gaseous GeOCl, name: chlorooxogermanium
functional: G0W0@ωB97X-D3(BJ)//ωB97X-D3(BJ)
remark: not checked against measurements
electron binding energy of occupied level 7, numbered downward from the highest with degenerate levels taken together: 13.2 eV
electron binding energy of occupied level 8, numbered downward from the highest with degenerate levels taken together: 14.2 eV
electron binding energy of occupied level 9, numbered downward from the highest with degenerate levels taken together: 16.6 eV
electron binding energy of occupied level 10, numbered downward from the highest with degenerate levels taken together: 17.3 eV
electron binding energy of occupied level 11, numbered downward from the highest with degenerate levels taken together: 25.7 eV
electron binding energy of occupied level 12, numbered downward from the highest with degenerate levels taken together: 28.2 eV

elementary step SiH₃CH₃(ads) → SiH₂CH₃(ads) + H(ads) on CH₃-precovered (7.6 nm⁻²) δ-Ni₂Si(100) with Ni termination, indexed in the b < a < c setting, simulation cell of 1.05 nm² in the surface plane
functional: rev-vdW-DF2
remark: the layer rearranges into a higher form than its reference, and a lower one may exist; the search may have missed a lower arrangement of the layer; getting through the layer probably has a higher barrier
Si-H bond length in the transition state (breaking bond): 2.61 Å
magnitude of the imaginary frequency at the transition state in the rigid-slab approximation: 271 cm-1
net Bader charge on the adsorbate in the activated complex: -0.10 e
ΔE_ZPE‡ for the forward reaction: -0.03 eV

α-cristobalite SiO2(101) with 4.9 single silanols per nm², Al atom (in C2H4Al; bonded to 2 C, and to 2 O of the surface) of the adsorbed product of the step O-AlEt2* → O-Al(CH2CH2)* + C2H6 (earlier: AlEt3 monomer binds at O-H and loses Et as C2H6), coverage 0.61 per nm²
functional: HSE06 ΔSCF on r²SCAN+rVV10 geometries
remark: not checked against measurements; the product may have lower forms
Al 2p3/2 CLS (reference: Al coordinated to 3 C in a free Et3Al molecule): 0.35 eV

As vacancy–H complex in the interface region of Al₂O₃ on the As-terminated (001) surface of GaAs, depth 0.7 Å in the GaAs, upper As-terminated (001) face against Al₂O₃, interface 1
functional: DFT (r2SCAN)
remark: one site in one model; shallow levels aren't counted; includes a wider rearrangement of the stack; a stable charge may be missing; its depth differs with its charge
stable charge state q at EF = EV (GaAs): 0.00 e
stable defect charge state at EF = EC of GaAs: -2 e

amorphous In-Ga-Zn oxide (In:Ga:Zn = 1:4:1), O atom (bonded to 2 Ga and 1 Zn; 2.96 Å from the defect) at an O vacancy (charge 0; the missing O was bonded to 2 Ga and 1 Zn; nearest metals Ga at 1.5 Å, Ga at 1.6 Å, Zn at 2.2 Å, Zn at 3.6 Å and Zn at 3.6 Å)
functional: HSE06 on r²SCAN geometries
remark: such values missed their lab check; a learned potential made the glass
nuclear quadrupole coupling constant C_Q of ¹⁷O: 6.44 MHz

β-Si₃N₄(0001) with 6.0 NH₂/nm² and 6.0 NH/nm², band of the antisymmetric N-H stretch of weakly hydrogen-bonded NH2 bonded to Hf and Si (the higher in wavenumber of 2 such; one mode per cell) at the reacting site before the step N-HfCl(NH2)2* + NH3 → N-Hf(NH2)3* + HCl (earlier: HfCl4 binds at N-H and loses Cl as HCl, then NH3 replaces the grafted group's Cl with NH2, releasing HCl (twice)), lateral cell size 1.5 nm²
functional: r²SCAN+rVV10
remark: such values missed their lab check in r2SCAN+rVV10; rough for a hydrogen-bonded group
anharmonic wavenumber estimated from a Morse potential: 3438 cm-1

non-crystalline In–Ga–Zn oxide with [In]:[Ga]:[Zn] = 2:3:1, O atom (bonded to 2 In, 1 Ga and 1 Zn; 3.17 Å from the defect) at an O vacancy with one H 4.2 Å away (charge -1; as H on metal; the missing O was bonded to 2 In and 2 Ga; the metals nearest to the vacant site are In at 1.6 Å, Zn at 1.8 Å, Ga at 1.9 Å, Ga at 3.1 Å and Ga at 3.6 Å)
functional: DFT (r2SCAN)
remark: such values missed their lab check; a learned potential made the glass; it may ionize in a larger cell; metals trap two of the electrons, and in HSE06 such forms are almost never as stable as charge +1
nuclear quadrupole coupling constant C_Q of ¹⁷O: -2.54 MHz
quadrupolar asymmetry parameter ηQ: 0.69

hydroxylated α-Al₂O₃(0001) surface with 15.3 bridging OH groups per nm², C atom (in a molecule with no bond to the surface; bonded to O and Ru; one of 3 alike) of intact adsorbed tricarbonyl(2,3-dimethylbutadiene)ruthenium, adsorbed at a surface density of 0.73 × 10¹⁴ per cm²
functional: r²SCAN ΔSCF on r²SCAN+rVV10 geometries
remark: not checked against measurements
core-level C 1s binding-energy shift (relative to C bonded to O and Ru in gaseous Ru(dmbd)(CO)3): -1.25 eV
initial-state part of the C 1s shift (relative to C bonded to O and Ru in gaseous Ru(dmbd)(CO)3): -0.60 eV
final-state (screening) part of the C 1s shift (relative to C bonded to O and Ru in gaseous Ru(dmbd)(CO)3): -0.65 eV

diamond cubic elemental silicon (Fd-3m), cobalt interstitial paired with substitutional zinc, charge -1, spin 1, about C3v symmetry, nucleus: Si with 4 Si at 2.36 to 2.39 Å and 1 Co at 2.78 Å, 2.78 Å from the atom with the most spin, mean of 3 alike
functional: hybrid DFT (HSE06)
remark: the isotropic part lacks core polarization
weakest principal silicon-29 hyperfine coupling: -10.8 MHz
middle principal silicon-29 HFC value by magnitude: -11.7 MHz
²⁹Si HF tensor principal value Aii (largest in magnitude): -13.1 MHz

hafnium zirconate (HfZrO₄) (Pc), vacancy on the oxygen sublattice paired with magnesium incorporated on the hafnium sublattice, polar orthorhombic phase, Hf and Zr in alternate (001) planes, charge +1, spin 1/2, on the O site with 2 Hf and 1 Zr at a mean 2.11 Å, about C1 symmetry, nucleus: O with 2 Zr at 2.03 to 2.29 Å and 1 Hf at 2.11 Å, 2.55 Å from the atom with the most spin
functional: PBEsol on HSE06 geometries
remark: this charge is never the stable one
¹⁷O Fermi contact term: -10.4 MHz
A_dip(¹⁷O) (A∥ = A_iso + 2A_dip): -23.2 MHz
nuclear quadrupole coupling constant of ¹⁷O: 1.92 MHz
net spin within the atom's Voronoi cell: 0.148 electrons

Si₂H₆* → 2 SiH₃* step on the Si-terminated NbSi₂(10-12) surface at a precoverage of 7.8 CH₃ per nm², simulation cell of 1.53 nm² in the surface plane
functional: optB88-vdW//rev-vdW-DF2
remark: not checked against measurements; the surface itself rearranges; an adsorbed state may be short-lived; it may split as it lands; the layer rearranges into a higher form than its reference, and a lower one may exist; may include a further rebuilding of the surface
surface reaction energy ΔE, each adsorbate in its own cell: -0.17 eV

amorphous In-Ga oxide (In:Ga = 2:1), In atom (bonded to 6 O at 2.08 to 2.44 Å) (the higher in coupling of 2 such), defect-free, quenched sample 6
functional: LAK on r²SCAN geometries
remark: such values missed their lab check, which had only other elements; a learned potential made the glass; the sign means little, as η is near 1
¹¹⁵In C_Q: 278 MHz

cubic TiCo (Pm-3m), C at a vacancy trap on the Ti sublattice, 2 Co and 4 Ti around C, a single Co shifted from its regular site to one normally occupied by Ti, counting the energy to form the vacancy, C uptake from CH₄ giving off H₂, removed Ti placed in a pure Ti reservoir
functional: RPBE on rescaled r²SCAN geometries
remark: not checked against measurements; run without spin, though r2SCAN and PBEsol would make the crystal ferromagnetic; the whole cell distorts, so it may depend much on the cell's size; the whole cell distorts around the lone vacancy, so it may depend much on the cell's size; a site further from the vacancy may bind it more
heat of solution without zero-point correction: 1.96 eV
energy of solution corrected for zero-point vibrations using r2SCAN frequencies: 1.43 eV

Si₂H₆ on the Si-terminated IrSi(011) surface (axes b < a < c) with a precoverage of 7.6 Si per nm², simulation cell of 1.57 nm² in the surface plane
functional: r²SCAN+rVV10//rev-vdW-DF2
remark: the same calculation in rev-vdW-DF2 missed its lab check on clean surfaces
Ead (negative = bound): -0.45 eV

2H-molybdenum(IV) sulfide, carbon incorporated on the sulfur sublattice, M_tot = 0 μ_B at q = 0, M_tot = 1 μ_B at q = -1
functional: r²SCAN + one-dimensional multiphonon theory with HSE06 coupling
remark: other routes probably dominate; such values missed their lab check badly, and real capture can be far faster
direct MPE hole capture cross section at 300 K (initial charge -1): 1.2e-15 cm²

reaction TiI4* → TiI3* + I* on Al-terminated γ-TiAl(110) precovered with 8.8 H per nm², simulation cell of 1.37 nm² in the surface plane
functional: harmonic transition-state theory on rev-vdW-DF2
remark: this method missed its lab check on clean surfaces' barriers; may be too fast, as any rise to the separated fragments isn't counted; DFT didn't follow the whole path
lg(k_fwd/s⁻¹) at 200 °C: 10.0
lg(k_fwd/s⁻¹) at 300 °C: 10.4
lg(k_fwd/s⁻¹) at 400 °C: 10.7
log₁₀ of the reaction probability per gas-surface collision at 300 °C, without blocking by the layer: 0.0